{"formula": "ordered Cd₀.₅Hg₀.₅Te", "sg": "P3m1", "case": "under biaxial strain of +1% in the (0001) plane", "xc": "PBEsol", "strain perpendicular to the (0001) plane [%]": -0.765}
{"formula": "CrVO₃", "sg": "R32", "case": "under biaxial strain of -1% in the (0001) plane", "xc": "PBE", "strain perpendicular to the (0001) plane [%]": 1.004}
{"formula": "WNb₂C₃", "sg": "P-3m1", "case": "under biaxial strain of +1% in the (0001) plane", "xc": "PBE", "strain perpendicular to the (0001) plane [%]": -0.762}
{"formula": "Ba₂LaTaO₆", "sg": "R-3", "case": "under biaxial strain of +4.5% in the (0001) plane", "xc": "PBE", "strain perpendicular to the (0001) plane [%]": -3.316}
{"formula": "ZnSnO₃", "sg": "R3c", "case": "under biaxial strain of -1.2% in the (0001) plane", "xc": "PBE", "strain perpendicular to the (0001) plane [%]": 1.121}
{"formula": "Sn₂S₂SeTe", "sg": "P3m1", "case": "under biaxial strain of +1% in the (0001) plane", "xc": "PBE+D3(BJ)", "strain perpendicular to the (0001) plane [%]": -0.942}
{"formula": "In₆AsSb₅", "sg": "P3m1", "case": "under biaxial strain of +3% in the (0001) plane", "xc": "r2SCAN", "strain perpendicular to the (0001) plane [%]": -1.760}
{"formula": "InFe₃O₆", "sg": "R3", "case": "under biaxial strain of +2% in the (0001) plane", "xc": "PBEsol", "strain perpendicular to the (0001) plane [%]": -2.046}
{"formula": "Mg2PBr", "sg": "P3m1", "case": "-1.2% biaxial strain in the (0001) plane", "xc": "PBE", "strain perpendicular to the (0001) plane [%]": 0.558}
{"formula": "calcite-type VBO₃", "case": "under biaxial strain of +2.4% in the (0001) plane", "xc": "PBEsol", "strain perpendicular to the (0001) plane [%]": -2.624}
{"formula": "MgCo₆Ge₃Si₃", "sg": "P-6m2", "case": "under biaxial strain of -2.4% in the (0001) plane", "xc": "PBE", "strain perpendicular to the (0001) plane [%]": 1.101}
{"formula": "HfTiTaN3", "sg": "P-3m1", "case": "-1.5% biaxial strain in the (0001) plane", "xc": "LDA", "strain perpendicular to the (0001) plane [%]": 1.392}
{"formula": "Cd3Hg2S3Se2", "sg": "R3m", "case": "-1.5% biaxial strain in the (0001) plane", "xc": "PBE", "strain perpendicular to the (0001) plane [%]": 1.256}
{"formula": "Li2TaNbO6", "sg": "R3", "case": "+1.2% biaxial strain in the (0001) plane", "xc": "PBE", "strain perpendicular to the (0001) plane [%]": -0.675}
{"formula": "W2SSeTe2", "sg": "P3m1", "case": "-1.5% biaxial strain in the (0001) plane", "xc": "r2SCAN+D3(BJ)", "strain perpendicular to the (0001) plane [%]": 0.634}
{"formula": "WMoS₂Se₂", "sg": "P-6m2", "case": "under biaxial strain of +2.4% in the (0001) plane", "xc": "PBE+D3(BJ)", "strain perpendicular to the (0001) plane [%]": -0.824}
{"formula": "In4TeSeS2", "sg": "P3m1", "case": "+1.5% biaxial strain in the (0001) plane", "xc": "PBE+D3(BJ)", "strain perpendicular to the (0001) plane [%]": -1.167}
{"formula": "Ga₃PAs₂", "sg": "P3m1", "case": "under biaxial strain of -0.75% in the (0001) plane", "xc": "PBE", "strain perpendicular to the (0001) plane [%]": 0.313}
{"formula": "WMoS₂Te₂", "sg": "P3m1", "case": "under biaxial strain of +0.75% in the (0001) plane", "xc": "PBE+D3(BJ)", "strain perpendicular to the (0001) plane [%]": -0.285}
{"formula": "ordered InP₀.₅Sb₀.₅", "sg": "R3m", "case": "under biaxial strain of +2% in the (0001) plane", "xc": "PBE", "strain perpendicular to the (0001) plane [%]": -1.071}
{"formula": "Li₂ZrTeO₆", "sg": "R3", "case": "under biaxial strain of -0.8% in the (0001) plane", "xc": "PBE", "strain perpendicular to the (0001) plane [%]": 0.576}
{"formula": "ordered Ge₀.₈₇₅Si₀.₁₂₅C", "sg": "P3m1", "case": "under biaxial strain of +0.8% in the (0001) plane", "xc": "rev-vdW-DF2", "strain perpendicular to the (0001) plane [%]": -0.271}
{"formula": "Sb2Se2Te", "sg": "R3m", "case": "+1.5% biaxial strain in the (0001) plane", "xc": "PBE+D3(BJ)", "strain perpendicular to the (0001) plane [%]": -1.649}
{"formula": "AlBiO3", "sg": "R-3", "case": "+1.2% biaxial strain in the (0001) plane", "xc": "PBE+D3(BJ)", "remark": "doubtful: the reference from which the result counts may be unsound", "strain perpendicular to the (0001) plane [%]": -3.586}